Relaxed structures from a DFT study of Mn in place of Ti paired with a vacancy of O at the 180° domain wall on (100) in tetragonal BaTiO3

They can include metastable forms and reference structures, such as a clean host or a free molecule. Learned potentials proposed many of the starting structures, and made any amorphous part.

The defect with the wall at one place (Ba36MnO107Ti35, net moment 3 μB), relaxed in r2SCAN+rVV10:
179
Lattice="8.3186 0 0 0 7.8106 0 -0.0004 0 35.1627" pbc="T T T"
Ba 4.145 0.019 -0.001
Ba 8.305 0.019 -0.001
O 2.065 1.972 -0.001
O 6.225 1.972 -0.002
Ba 4.145 3.925 -0.001
Ba 8.305 3.925 -0.001
O 2.066 5.877 -0.001
O 6.225 5.877 -0.002
O 2.116 0.019 1.953
O 6.276 0.019 1.952
O 0.104 1.972 1.959
Ti 1.934 1.972 1.957
O 4.263 1.972 1.959
Ti 6.094 1.972 1.957
O 2.116 3.924 1.953
O 6.276 3.924 1.952
O 0.104 5.877 1.959
Ti 1.934 5.878 1.956
O 4.264 5.877 1.959
Ti 6.094 5.878 1.957
Ba 4.088 0.019 3.911
Ba 8.248 0.019 3.911
O 2.113 1.972 3.912
O 6.272 1.972 3.911
Ba 4.088 3.925 3.911
Ba 8.248 3.925 3.911
O 2.113 5.877 3.912
O 6.272 5.877 3.911
O 2.111 0.02 5.866
O 6.27 0.019 5.866
O 0.105 1.972 5.866
Ti 1.929 1.972 5.866
O 4.264 1.972 5.866
Ti 6.089 1.971 5.866
O 2.111 3.925 5.866
O 6.27 3.925 5.866
O 0.104 5.877 5.866
Ti 1.929 5.877 5.867
O 4.265 5.877 5.866
Ti 6.089 5.877 5.866
Ba 4.088 0.019 7.821
Ba 8.248 0.019 7.822
O 2.112 1.972 7.821
O 6.272 1.972 7.821
Ba 4.088 3.925 7.821
Ba 8.248 3.925 7.822
O 2.113 5.877 7.821
O 6.272 5.877 7.821
O 2.116 0.02 9.78
O 6.276 0.019 9.78
O 0.104 1.972 9.774
Ti 1.934 1.972 9.775
O 4.263 1.972 9.773
Ti 6.093 1.973 9.776
O 2.116 3.924 9.78
O 6.276 3.924 9.78
O 0.103 5.877 9.774
Ti 1.934 5.877 9.779
O 4.264 5.877 9.774
Ti 6.094 5.878 9.775
Ba 4.144 0.018 11.733
Ba 8.305 0.019 11.734
O 2.067 1.972 11.734
O 6.223 1.971 11.734
Ba 4.144 3.926 11.733
Ba 8.305 3.925 11.734
O 2.066 5.878 11.733
O 6.226 5.877 11.734
O 2.015 0.02 13.687
O 6.173 0.018 13.689
Ti 2.199 1.972 13.689
O 4.028 1.972 13.696
Ti 6.353 1.974 13.691
O 8.183 1.972 13.691
O 2.015 3.925 13.687
O 6.173 3.924 13.689
Ti 2.199 5.877 13.699
O 4.03 5.877 13.692
Ti 6.354 5.879 13.69
O 8.186 5.877 13.696
Ba 0.043 0.021 15.641
Ba 4.199 0.014 15.65
O 2.012 1.972 15.642
O 6.177 1.971 15.649
Ba 0.043 3.924 15.641
Ba 4.199 3.93 15.65
O 2.031 5.877 15.649
O 6.176 5.877 15.646
O 2.019 0.021 17.596
O 6.176 0.017 17.604
Ti 2.194 1.972 17.592
O 4.023 1.972 17.599
Ti 6.351 1.972 17.6
O 8.18 1.972 17.61
O 2.019 3.924 17.596
O 6.176 3.927 17.604
Ti 2.191 5.877 17.624
O 4.027 5.877 17.626
Ti 6.372 5.878 17.596
O 8.199 5.877 17.576
Ba 0.039 0.013 19.548
O 2.013 1.972 19.54
Ba 0.039 3.931 19.548
Ba 4.161 0.023 19.554
O 6.165 1.972 19.555
Ba 4.16 3.921 19.554
O 2.002 5.877 19.565
O 6.29 5.877 19.559
O 2.016 0.004 21.493
O 6.286 0.007 21.493
Ti 2.176 1.972 21.493
O 4.023 1.972 21.493
Ti 6.385 1.97 21.493
O 8.215 1.972 21.493
O 2.015 3.94 21.493
O 6.288 3.938 21.493
Mn 2.011 5.877 21.493
O 4.282 5.877 21.493
Ti 6.058 5.876 21.494
Ba 0.038 0.013 23.438
Ba 4.161 0.023 23.432
O 2.013 1.972 23.446
O 6.165 1.972 23.431
Ba 0.038 3.93 23.438
Ba 4.16 3.921 23.432
O 2.002 5.877 23.42
O 6.291 5.878 23.425
O 2.019 0.02 25.389
O 6.176 0.017 25.381
Ti 2.194 1.972 25.394
O 4.023 1.972 25.387
Ti 6.351 1.972 25.385
O 8.18 1.972 25.376
O 2.019 3.923 25.389
O 6.176 3.927 25.381
Ti 2.191 5.877 25.361
O 4.027 5.877 25.36
Ti 6.372 5.877 25.391
O 8.199 5.877 25.41
Ba 0.044 0.02 27.344
Ba 4.2 0.014 27.335
O 2.011 1.972 27.343
O 6.176 1.972 27.336
Ba 0.044 3.924 27.344
Ba 4.2 3.93 27.335
O 2.03 5.877 27.337
O 6.175 5.878 27.338
O 2.021 0.019 29.295
O 6.178 0.019 29.293
Ti 2.203 1.972 29.297
O 4.027 1.972 29.291
Ti 6.358 1.972 29.295
O 8.182 1.972 29.296
O 2.021 3.924 29.295
O 6.178 3.925 29.293
Ti 2.203 5.877 29.286
O 4.029 5.877 29.295
Ti 6.359 5.877 29.297
O 8.185 5.877 29.291
Ba 0.043 0.019 31.249
Ba 4.201 0.019 31.249
O 2.019 1.972 31.249
O 6.175 1.972 31.248
Ba 0.043 3.925 31.249
Ba 4.201 3.925 31.249
O 2.018 5.877 31.249
O 6.179 5.877 31.248
O 2.014 0.02 33.208
O 6.173 0.019 33.207
Ti 2.197 1.971 33.205
O 4.027 1.972 33.202
Ti 6.355 1.972 33.204
O 8.186 1.972 33.2
O 2.014 3.925 33.208
O 6.173 3.924 33.207
Ti 2.196 5.877 33.2
O 4.027 5.877 33.201
Ti 6.355 5.878 33.205
O 8.186 5.877 33.202

The defect with the wall at one place (Ba36MnO107Ti35, net moment 3 μB), relaxed in r2SCAN+rVV10:
179
Lattice="8.3186 0 0 0 7.8106 0 -0.0004 0 35.1627" pbc="T T T"
Ba 4.144 0.019 0.011
Ba 8.304 0.018 0.011
O 2.066 1.971 0.011
O 6.223 1.971 0.012
Ba 4.143 3.924 0.011
Ba 8.304 3.925 0.011
O 2.063 5.876 0.011
O 6.224 5.876 0.013
O 2.116 0.018 1.965
O 6.275 0.018 1.967
O 0.105 1.971 1.969
Ti 1.935 1.972 1.964
O 4.262 1.971 1.973
Ti 6.092 1.972 1.97
O 2.116 3.923 1.965
O 6.275 3.924 1.967
O 0.102 5.877 1.975
Ti 1.934 5.878 1.977
O 4.262 5.876 1.97
Ti 6.093 5.877 1.965
Ba 4.089 0.014 3.925
Ba 8.248 0.019 3.921
O 2.113 1.971 3.923
O 6.273 1.971 3.923
Ba 4.089 3.929 3.925
Ba 8.248 3.923 3.921
O 2.115 5.876 3.925
O 6.262 5.877 3.929
O 2.112 0.018 5.875
O 6.267 0.02 5.88
O 0.109 1.972 5.883
Ti 1.936 1.971 5.867
O 4.259 1.971 5.879
Ti 6.087 1.97 5.879
O 2.113 3.925 5.875
O 6.267 3.924 5.879
O 0.095 5.877 5.856
Ti 1.92 5.876 5.899
O 4.269 5.877 5.91
Ti 6.1 5.876 5.877
Ba 4.068 0.019 7.832
Ba 8.271 0.017 7.823
O 2.121 1.972 7.824
O 6.275 1.971 7.823
Ba 4.068 3.924 7.832
Ba 8.271 3.925 7.823
O 2.031 5.877 7.844
O 6.339 5.876 7.839
O 2.029 0.002 9.77
O 6.319 0.008 9.77
O 0.08 1.971 9.77
Ti 1.908 1.972 9.769
O 4.278 1.971 9.77
Ti 6.115 1.972 9.769
O 2.03 3.941 9.77
O 6.319 3.933 9.77
Mn 1.997 5.877 9.769
O 4.294 5.877 9.77
Ti 6.063 5.877 9.769
Ba 4.068 0.02 11.706
Ba 8.271 0.018 11.715
O 2.121 1.971 11.716
O 6.274 1.97 11.717
Ba 4.068 3.925 11.706
Ba 8.271 3.926 11.715
O 2.03 5.877 11.696
O 6.339 5.875 11.701
Ti 1.92 5.878 13.639
O 4.269 5.877 13.63
O 2.112 0.017 13.665
O 6.267 0.018 13.66
O 0.109 1.971 13.656
Ti 1.936 1.972 13.671
O 4.259 1.971 13.66
Ti 6.087 1.973 13.659
O 2.112 3.925 13.665
O 6.267 3.922 13.661
O 0.095 5.877 13.684
Ti 6.1 5.879 13.66
Ba 4.088 0.015 15.613
Ba 8.247 0.02 15.617
O 2.114 1.971 15.617
O 6.274 1.97 15.616
Ba 4.088 3.93 15.613
Ba 8.247 3.924 15.617
O 2.116 5.877 15.614
O 6.263 5.876 15.612
O 2.111 0.019 17.571
O 6.269 0.017 17.57
O 0.106 1.971 17.572
Ti 1.931 1.972 17.573
O 4.263 1.971 17.568
Ti 6.087 1.973 17.568
O 2.111 3.923 17.571
O 6.269 3.924 17.57
O 0.104 5.877 17.566
Ti 1.93 5.877 17.56
O 4.263 5.877 17.571
Ti 6.088 5.878 17.571
Ba 4.088 0.018 19.525
Ba 8.248 0.018 19.524
O 2.114 1.971 19.525
O 6.271 1.971 19.524
Ba 4.088 3.925 19.525
Ba 8.248 3.925 19.524
O 2.111 5.877 19.526
O 6.272 5.876 19.524
O 2.116 0.019 21.484
O 6.276 0.018 21.483
O 0.104 1.971 21.477
Ti 1.934 1.971 21.481
O 4.263 1.972 21.477
Ti 6.093 1.972 21.478
O 2.116 3.924 21.484
O 6.276 3.924 21.483
O 0.103 5.877 21.477
Ti 1.934 5.877 21.475
O 4.264 5.877 21.477
Ti 6.094 5.877 21.48
Ba 4.145 0.019 23.437
Ba 8.305 0.019 23.437
O 2.065 1.971 23.438
O 6.225 1.971 23.438
Ba 4.144 3.924 23.437
Ba 8.305 3.925 23.437
O 2.065 5.876 23.438
O 6.225 5.876 23.438
O 2.014 0.018 25.392
O 6.174 0.018 25.392
Ti 2.196 1.972 25.395
O 4.027 1.971 25.398
Ti 6.356 1.973 25.395
O 8.186 1.971 25.398
O 2.014 3.923 25.392
O 6.173 3.923 25.392
Ti 2.196 5.878 25.394
O 4.027 5.877 25.398
Ti 6.355 5.878 25.395
O 8.186 5.876 25.398
Ba 0.042 0.019 27.35
Ba 4.201 0.019 27.35
Ba 0.042 3.925 27.35
Ba 4.201 3.925 27.35
O 2.018 1.971 27.351
O 6.177 1.971 27.351
O 2.018 5.876 27.351
O 6.177 5.876 27.351
O 2.019 0.018 29.306
O 6.178 0.018 29.307
Ti 2.201 1.972 29.305
O 4.025 1.971 29.306
Ti 6.36 1.972 29.305
O 8.185 1.971 29.306
O 2.019 3.923 29.306
O 6.178 3.924 29.307
Ti 2.201 5.878 29.306
O 4.026 5.877 29.306
Ti 6.36 5.877 29.304
O 8.184 5.877 29.306
Ba 0.042 0.019 31.261
Ba 4.201 0.019 31.261
O 2.017 1.971 31.261
O 6.177 1.971 31.262
Ba 0.042 3.924 31.261
Ba 4.201 3.924 31.261
O 2.018 5.877 31.261
O 6.177 5.876 31.262
O 2.013 0.019 33.22
O 6.173 0.018 33.221
Ti 2.196 1.971 33.213
O 4.026 1.971 33.213
Ti 6.355 1.972 33.216
O 8.185 1.971 33.214
O 2.014 3.924 33.22
O 6.173 3.924 33.221
Ti 2.196 5.876 33.218
O 4.026 5.877 33.215
Ti 6.355 5.878 33.213
O 8.185 5.877 33.214

The defect with the wall at one place (Ba36MnO107Ti35, net moment 3 μB), relaxed in r2SCAN+rVV10:
179
Lattice="8.3186 0 0 0 7.8106 0 -0.0004 0 35.1627" pbc="T T T"
Ba 4.145 0.019 0.001
Ba 8.305 0.019 0.001
O 2.066 1.972 0.002
O 6.225 1.971 0.002
Ba 4.145 3.925 0.001
Ba 8.305 3.925 0.001
O 2.066 5.877 0.002
O 6.225 5.877 0.002
O 2.117 0.019 1.956
O 6.276 0.019 1.956
O 0.104 1.972 1.962
Ti 1.935 1.972 1.959
O 4.264 1.972 1.962
Ti 6.094 1.972 1.959
O 2.117 3.924 1.956
O 6.276 3.924 1.956
O 0.104 5.877 1.962
Ti 1.935 5.877 1.959
O 4.264 5.877 1.962
Ti 6.094 5.878 1.958
Ba 4.089 0.019 3.914
Ba 8.249 0.019 3.914
O 2.113 1.972 3.914
O 6.273 1.972 3.915
Ba 4.089 3.925 3.914
Ba 8.249 3.925 3.914
O 2.113 5.877 3.915
O 6.273 5.877 3.915
O 2.111 0.019 5.869
O 6.271 0.019 5.87
O 0.105 1.972 5.87
Ti 1.93 1.971 5.868
O 4.265 1.972 5.868
Ti 6.089 1.971 5.869
O 2.111 3.924 5.869
O 6.271 3.925 5.87
O 0.105 5.877 5.87
Ti 1.93 5.877 5.871
O 4.266 5.877 5.87
Ti 6.09 5.877 5.867
Ba 4.088 0.019 7.824
Ba 8.249 0.018 7.825
O 2.115 1.972 7.823
O 6.271 1.971 7.825
Ba 4.088 3.925 7.824
Ba 8.249 3.925 7.825
O 2.113 5.877 7.825
O 6.274 5.877 7.825
O 2.118 0.02 9.782
O 6.276 0.019 9.784
O 0.105 1.972 9.773
Ti 1.936 1.972 9.775
O 4.262 1.972 9.779
Ti 6.092 1.972 9.778
O 2.118 3.924 9.782
O 6.276 3.924 9.784
O 0.106 5.877 9.781
Ti 1.937 5.877 9.786
O 4.265 5.877 9.775
Ti 6.095 5.878 9.775
Ba 4.143 0.014 11.74
Ba 8.306 0.022 11.732
O 2.061 1.972 11.733
O 6.225 1.97 11.739
Ba 4.143 3.93 11.739
Ba 8.306 3.923 11.732
O 2.078 5.878 11.74
O 6.224 5.876 11.738
O 2.014 0.021 13.687
O 6.171 0.014 13.694
Ti 2.191 1.972 13.685
O 4.025 1.972 13.694
Ti 6.346 1.975 13.694
O 8.181 1.972 13.705
O 2.014 3.924 13.687
O 6.171 3.925 13.694
Ti 2.187 5.877 13.717
O 4.029 5.877 13.721
Ti 6.367 5.88 13.687
O 8.201 5.877 13.672
Ba 0.038 0.015 15.64
Ba 4.16 0.024 15.647
O 2.015 1.972 15.633
O 6.167 1.969 15.648
Ba 0.038 3.932 15.641
Ba 4.16 3.922 15.646
O 2.003 5.878 15.659
O 6.292 5.874 15.654
O 2.016 0.004 17.586
O 6.287 0.004 17.587
Ti 2.177 1.972 17.586
O 4.024 1.972 17.587
Ti 6.386 1.973 17.586
O 8.215 1.97 17.587
O 2.015 3.94 17.586
O 6.289 3.934 17.587
Mn 2.013 5.878 17.586
O 4.283 5.875 17.587
Ti 6.059 5.878 17.585
Ba 0.039 0.015 19.531
Ba 4.162 0.024 19.525
O 2.014 1.972 19.54
O 6.166 1.969 19.525
Ba 0.039 3.932 19.53
Ba 4.162 3.922 19.525
O 2.003 5.877 19.514
O 6.291 5.874 19.52
O 2.02 0.021 21.483
O 6.177 0.015 21.475
Ti 2.195 1.972 21.487
O 4.024 1.972 21.481
Ti 6.352 1.973 21.479
O 8.181 1.972 21.47
O 2.02 3.924 21.483
O 6.177 3.926 21.475
Ti 2.192 5.877 21.454
O 4.028 5.877 21.453
Ti 6.372 5.878 21.483
O 8.2 5.877 21.504
Ba 0.045 0.02 23.437
Ba 4.201 0.014 23.429
O 2.012 1.972 23.437
O 6.177 1.971 23.43
Ba 0.045 3.924 23.437
Ba 4.2 3.93 23.429
O 2.031 5.877 23.431
O 6.176 5.876 23.433
O 2.022 0.019 25.389
O 6.179 0.018 25.387
Ti 2.204 1.972 25.39
O 4.028 1.972 25.385
Ti 6.358 1.972 25.388
O 8.183 1.972 25.39
O 2.022 3.924 25.389
O 6.179 3.924 25.387
Ti 2.204 5.877 25.379
O 4.029 5.877 25.389
Ti 6.36 5.878 25.389
O 8.186 5.877 25.385
Ba 0.044 0.019 27.342
Ba 4.202 0.018 27.342
O 2.019 1.972 27.342
O 6.175 1.972 27.342
Ba 0.044 3.925 27.342
Ba 4.202 3.925 27.342
O 2.018 5.877 27.343
O 6.178 5.877 27.342
O 2.021 0.019 29.297
O 6.18 0.019 29.297
Ti 2.202 1.972 29.297
O 4.027 1.972 29.297
Ti 6.361 1.971 29.296
O 8.185 1.972 29.296
O 2.021 3.924 29.297
O 6.18 3.925 29.297
Ti 2.202 5.877 29.293
O 4.027 5.877 29.296
Ti 6.361 5.877 29.297
O 8.186 5.877 29.297
Ba 0.043 0.019 31.252
Ba 4.202 0.019 31.252
O 2.018 1.972 31.252
O 6.178 1.972 31.252
Ba 0.043 3.925 31.252
Ba 4.202 3.925 31.252
O 2.019 5.877 31.252
O 6.178 5.877 31.252
O 2.015 0.02 33.211
O 6.174 0.019 33.211
Ti 2.197 1.971 33.206
O 4.027 1.972 33.204
Ti 6.356 1.972 33.206
O 8.186 1.972 33.204
O 2.015 3.925 33.211
O 6.174 3.924 33.211
Ti 2.197 5.876 33.205
O 4.027 5.877 33.204
Ti 6.356 5.878 33.206
O 8.186 5.877 33.204

The defect with the wall at one place (Ba36MnO107Ti35, net moment 3 μB), relaxed in r2SCAN+rVV10:
179
Lattice="8.3186 0 0 0 7.8106 0 -0.0004 0 35.1627" pbc="T T T"
Ba 4.145 0.019 0.001
Ba 8.305 0.019 0.001
O 2.066 1.972 0.002
O 6.225 1.971 0.002
Ba 4.145 3.925 0.001
Ba 8.305 3.925 0.001
O 2.066 5.877 0.002
O 6.225 5.877 0.003
O 2.117 0.019 1.957
O 6.277 0.019 1.957
O 0.105 1.972 1.962
Ti 1.935 1.972 1.959
O 4.264 1.972 1.963
Ti 6.094 1.972 1.959
O 2.117 3.924 1.957
O 6.277 3.924 1.957
O 0.104 5.877 1.963
Ti 1.935 5.877 1.96
O 4.265 5.877 1.962
Ti 6.095 5.877 1.958
Ba 4.089 0.019 3.914
Ba 8.249 0.019 3.914
O 2.113 1.972 3.915
O 6.273 1.972 3.916
Ba 4.089 3.925 3.914
Ba 8.249 3.925 3.914
O 2.113 5.877 3.916
O 6.273 5.877 3.917
O 2.112 0.02 5.87
O 6.272 0.019 5.871
O 0.106 1.972 5.871
Ti 1.931 1.972 5.869
O 4.266 1.972 5.87
Ti 6.09 1.972 5.87
O 2.112 3.924 5.87
O 6.272 3.925 5.872
O 0.105 5.877 5.871
Ti 1.93 5.877 5.873
O 4.266 5.877 5.871
Ti 6.091 5.877 5.867
Ba 4.088 0.019 7.824
Ba 8.25 0.018 7.825
O 2.116 1.972 7.824
O 6.273 1.971 7.827
Ba 4.088 3.925 7.824
Ba 8.25 3.925 7.825
O 2.114 5.877 7.825
O 6.275 5.877 7.828
O 2.113 0.02 9.78
O 6.272 0.018 9.783
O 0.107 1.972 9.777
Ti 1.932 1.972 9.776
O 4.265 1.972 9.782
Ti 6.089 1.972 9.779
O 2.113 3.924 9.78
O 6.272 3.924 9.783
O 0.107 5.877 9.785
Ti 1.933 5.877 9.788
O 4.267 5.877 9.779
Ti 6.091 5.878 9.775
Ba 4.091 0.015 11.736
Ba 8.251 0.02 11.732
O 2.112 1.972 11.731
O 6.272 1.971 11.736
Ba 4.091 3.93 11.736
Ba 8.251 3.924 11.732
O 2.123 5.877 11.737
O 6.27 5.876 11.742
O 2.118 0.02 13.687
O 6.275 0.019 13.696
O 0.101 1.972 13.69
Ti 1.933 1.972 13.678
O 4.257 1.972 13.684
Ti 6.089 1.974 13.688
O 2.118 3.925 13.687
O 6.275 3.921 13.695
O 0.106 5.877 13.669
Ti 1.933 5.877 13.711
O 4.28 5.877 13.723
Ti 6.111 5.88 13.689
Ba 4.1 0.027 15.644
Ba 8.304 0.019 15.637
O 2.067 1.972 15.63
O 6.219 1.97 15.645
Ba 4.1 3.918 15.644
Ba 8.304 3.926 15.637
O 2.042 5.877 15.656
O 6.351 5.875 15.652
O 2.009 0.004 17.583
O 6.283 0.007 17.585
Ti 2.171 1.972 17.588
O 4.026 1.971 17.59
Ti 6.381 1.972 17.586
O 8.218 1.971 17.589
O 2.009 3.939 17.583
O 6.282 3.934 17.585
Mn 2.007 5.877 17.582
O 4.285 5.877 17.572
Ti 6.059 5.877 17.575
Ba 0.037 0.014 19.529
Ba 4.162 0.021 19.521
O 2.015 1.972 19.54
O 6.167 1.97 19.526
Ba 0.037 3.931 19.529
Ba 4.162 3.922 19.521
O 2 5.877 19.51
O 6.289 5.876 19.515
O 2.019 0.02 21.481
O 6.176 0.015 21.473
Ti 2.195 1.972 21.486
O 4.024 1.972 21.479
Ti 6.351 1.973 21.477
O 8.18 1.972 21.469
O 2.019 3.924 21.481
O 6.176 3.926 21.473
Ti 2.19 5.877 21.452
O 4.026 5.877 21.451
Ti 6.371 5.878 21.478
O 8.199 5.877 21.501
Ba 0.043 0.02 23.435
Ba 4.2 0.014 23.427
O 2.012 1.972 23.436
O 6.176 1.971 23.43
Ba 0.043 3.924 23.435
Ba 4.2 3.93 23.427
O 2.03 5.877 23.429
O 6.175 5.876 23.431
O 2.021 0.019 25.387
O 6.178 0.018 25.386
Ti 2.203 1.972 25.389
O 4.027 1.972 25.384
Ti 6.358 1.972 25.387
O 8.182 1.972 25.389
O 2.021 3.924 25.387
O 6.178 3.924 25.385
Ti 2.203 5.877 25.377
O 4.029 5.877 25.387
Ti 6.359 5.878 25.386
O 8.185 5.877 25.384
Ba 0.044 0.018 27.34
Ba 4.202 0.018 27.34
O 2.018 1.972 27.342
O 6.175 1.972 27.341
Ba 0.044 3.925 27.341
Ba 4.202 3.925 27.34
O 2.018 5.877 27.342
O 6.178 5.877 27.341
O 2.02 0.019 29.297
O 6.179 0.019 29.297
Ti 2.202 1.972 29.297
O 4.026 1.972 29.297
Ti 6.36 1.972 29.295
O 8.185 1.972 29.295
O 2.02 3.924 29.297
O 6.179 3.924 29.297
Ti 2.201 5.877 29.291
O 4.027 5.877 29.296
Ti 6.361 5.877 29.296
O 8.185 5.877 29.296
Ba 0.043 0.019 31.251
Ba 4.201 0.019 31.251
O 2.018 1.972 31.252
O 6.178 1.972 31.252
Ba 0.043 3.925 31.251
Ba 4.201 3.925 31.251
O 2.018 5.877 31.252
O 6.178 5.877 31.252
O 2.014 0.02 33.211
O 6.173 0.019 33.211
Ti 2.197 1.971 33.206
O 4.027 1.972 33.204
Ti 6.356 1.972 33.206
O 8.186 1.972 33.204
O 2.014 3.924 33.211
O 6.173 3.924 33.211
Ti 2.197 5.877 33.204
O 4.027 5.877 33.204
Ti 6.356 5.878 33.205
O 8.186 5.877 33.204

The defect with the wall at one place (Ba36MnO107Ti35, net moment 3 μB), relaxed in r2SCAN+rVV10:
179
Lattice="8.3186 0 0 0 7.8106 0 -0.0004 0 35.1627" pbc="T T T"
Ba 4.144 0.019 0.002
Ba 8.304 0.019 0.002
O 2.065 1.972 0.002
O 6.224 1.971 0.003
Ba 4.144 3.925 0.002
Ba 8.304 3.925 0.002
O 2.065 5.877 0.002
O 6.224 5.877 0.003
O 2.116 0.019 1.957
O 6.275 0.019 1.957
O 0.104 1.972 1.963
Ti 1.934 1.972 1.96
O 4.263 1.972 1.963
Ti 6.093 1.972 1.96
O 2.116 3.924 1.957
O 6.275 3.924 1.957
O 0.103 5.877 1.963
Ti 1.934 5.877 1.961
O 4.263 5.877 1.963
Ti 6.093 5.877 1.959
Ba 4.088 0.019 3.915
Ba 8.248 0.019 3.915
O 2.112 1.972 3.916
O 6.272 1.972 3.916
Ba 4.088 3.925 3.915
Ba 8.248 3.925 3.915
O 2.112 5.877 3.915
O 6.271 5.877 3.916
O 2.111 0.02 5.87
O 6.27 0.019 5.871
O 0.105 1.972 5.871
Ti 1.929 1.972 5.868
O 4.264 1.972 5.87
Ti 6.089 1.971 5.87
O 2.111 3.924 5.87
O 6.27 3.925 5.871
O 0.104 5.877 5.871
Ti 1.929 5.877 5.874
O 4.265 5.877 5.871
Ti 6.089 5.877 5.868
Ba 4.087 0.018 7.824
Ba 8.248 0.018 7.825
O 2.115 1.972 7.825
O 6.272 1.971 7.826
Ba 4.087 3.925 7.824
Ba 8.248 3.925 7.825
O 2.112 5.877 7.825
O 6.273 5.877 7.827
O 2.111 0.02 9.78
O 6.27 0.018 9.781
O 0.107 1.972 9.778
Ti 1.932 1.972 9.775
O 4.264 1.972 9.782
Ti 6.088 1.972 9.78
O 2.111 3.924 9.78
O 6.27 3.924 9.781
O 0.104 5.877 9.784
Ti 1.931 5.877 9.789
O 4.264 5.877 9.779
Ti 6.089 5.878 9.776
Ba 4.089 0.015 11.736
Ba 8.248 0.02 11.732
O 2.115 1.972 11.733
O 6.275 1.97 11.734
Ba 4.089 3.93 11.736
Ba 8.248 3.924 11.732
O 2.117 5.878 11.736
O 6.265 5.875 11.739
O 2.114 0.019 13.686
O 6.269 0.017 13.691
O 0.109 1.972 13.694
Ti 1.936 1.972 13.677
O 4.26 1.972 13.689
Ti 6.088 1.974 13.689
O 2.114 3.926 13.686
O 6.269 3.922 13.691
O 0.097 5.877 13.667
Ti 1.922 5.877 13.711
O 4.271 5.877 13.72
Ti 6.102 5.88 13.688
Ba 4.068 0.021 15.643
Ba 8.273 0.018 15.635
O 2.12 1.973 15.634
O 6.275 1.97 15.634
Ba 4.069 3.924 15.642
Ba 8.274 3.926 15.635
O 6.342 5.875 15.65
O 2.035 5.877 15.655
O 2.038 0.003 17.583
O 6.325 0.008 17.585
O 0.08 1.972 17.581
Ti 1.915 1.973 17.581
O 4.276 1.971 17.576
Ti 6.12 1.972 17.579
O 2.038 3.942 17.583
O 6.325 3.933 17.585
Mn 2.004 5.878 17.583
O 4.293 5.876 17.575
Ti 6.064 5.877 17.577
Ba 0.006 0.018 19.529
Ba 4.13 0.022 19.522
O 2.072 1.972 19.53
O 6.218 1.97 19.532
Ba 0.007 3.927 19.529
Ba 4.131 3.922 19.522
O 1.99 5.878 19.511
O 6.285 5.875 19.516
O 4.017 5.877 21.449
O 2.014 0.022 21.478
O 6.171 0.015 21.474
Ti 2.196 1.972 21.488
O 4.028 1.972 21.483
Ti 6.354 1.974 21.478
O 8.188 1.972 21.474
O 2.014 3.922 21.478
O 6.171 3.926 21.474
Ti 2.179 5.877 21.452
Ti 6.363 5.879 21.481
O 8.192 5.877 21.502
Ba 0.042 0.021 23.436
Ba 4.198 0.014 23.428
O 2.016 1.972 23.436
O 6.178 1.971 23.433
Ba 0.042 3.924 23.436
Ba 4.198 3.93 23.428
O 2.026 5.877 23.429
O 6.171 5.876 23.431
O 2.019 0.019 25.387
O 6.177 0.018 25.387
Ti 2.203 1.972 25.391
O 4.026 1.972 25.385
Ti 6.357 1.972 25.387
O 8.183 1.972 25.39
O 2.02 3.924 25.387
O 6.177 3.924 25.387
Ti 2.201 5.878 25.378
O 4.026 5.877 25.388
Ti 6.358 5.878 25.389
O 8.183 5.877 25.384
Ba 0.043 0.019 27.342
Ba 4.201 0.018 27.342
O 2.018 1.972 27.342
O 6.174 1.971 27.343
Ba 0.043 3.925 27.342
Ba 4.201 3.925 27.342
O 2.016 5.877 27.342
O 6.176 5.877 27.342
O 2.019 0.019 29.297
O 6.178 0.019 29.297
Ti 2.2 1.972 29.298
O 4.025 1.972 29.298
Ti 6.359 1.972 29.296
O 8.184 1.972 29.296
O 2.019 3.924 29.297
O 6.178 3.925 29.297
Ti 2.2 5.877 29.293
O 4.025 5.877 29.296
Ti 6.359 5.877 29.297
O 8.184 5.877 29.297
Ba 0.042 0.019 31.252
Ba 4.2 0.019 31.252
O 2.017 1.972 31.252
O 6.177 1.972 31.252
Ba 0.042 3.925 31.252
Ba 4.2 3.925 31.252
O 2.017 5.877 31.252
O 6.177 5.877 31.252
O 2.013 0.02 33.211
O 6.173 0.019 33.211
Ti 2.196 1.971 33.207
O 4.026 1.972 33.205
Ti 6.355 1.972 33.206
O 8.185 1.972 33.205
O 2.013 3.924 33.211
O 6.173 3.924 33.211
Ti 2.196 5.877 33.206
O 4.026 5.877 33.205
Ti 6.355 5.878 33.206
O 8.185 5.877 33.205
